DFT results

Within GW (G₀W₀@r2SCAN), monoclinic SbSeCl (#12) is found to have a theoretical band gap of 1.61 eV.

Within BEEF-vdW, monoclinic CaSrAu₄ (#12) is found to have a theoretical band gap of 0.00 eV.

tetragonal K₅RbTe₂F₂ (#139) was studied in HSE, where its theoretical band gap equals 3.26 eV.

Within DD-r2SCANH, elpasolite Cs₂KGaF₆ (on the lattice of Rb2KGaF6) is found to have a theoretical band gap of 12.04 eV.

orthorhombic gallium arsenate (#65) (on the lattice of AlAsO4) was studied in HSE, where its theoretical band gap equals 3.56 eV.

orthorhombic HfTiIr₂ (#74) was studied in GGA-PBEsol, where its theoretical band gap equals 0.00 eV.

Within HSE, tetragonal Sr₂AlO₃H (#107) (-3% biaxial strain in the (110) plane) is found to have a theoretical band gap of 5.32 eV.

Within DD-PBE0, cubic MgCdAl₄O₈ (#216) is found to have a theoretical band gap of 6.79 eV.

Within HSE, orthorhombic Pb₃SeTe₂ (#71) is found to have a theoretical band gap of 0.95 eV.

Within vdW-DF-cx, Rh2Ni (Immm) is found to have a theoretical band gap of 0.00 eV.

Within r²SCAN, tetragonal B₄P₂AsSb (#115) (-4.5% uniaxial strain along [001], other dimensions held) is found to have a theoretical band gap of 0.54 eV.

Within GW (G₀W₀@r2SCAN), InNbO4 (P2/c) is found to have a theoretical band gap of 4.83 eV.